Simulation summary

orthorhombic CsRb2Mg12As9 (cesium rubidium magnesium arsenide) (space group Cmmm)
functional: hybrid DFT (HSE06)
average distance from Rb to its 20 nearest neighbors: 4.167 Å